Simulation summary

Task: estimate the DFT (r2SCAN) result for cubic LiHfMnH6 (F-43m).
Answer: formation energy -0.42 eV/atom

Task: estimate the DFT (r2SCAN) result for PdHf<sub>2</sub>O<sub>6</sub> (P-31c).
Answer: density 8.77 g/cm³, energy above competing phases 102 meV/atom and cohesive energy 6.35 eV/atom

Q: What does DFT (r2SCAN) give for Mn<sub>2</sub>N<sub>3</sub> (Pbca)?
A: The volume is 13.2 Å³/atom.

Q: What does BEEF-vdW give for Cr<sub>3</sub>CoGa<sub>2</sub> (P4/mmm)?
A: The formation energy is -0.03 eV/atom.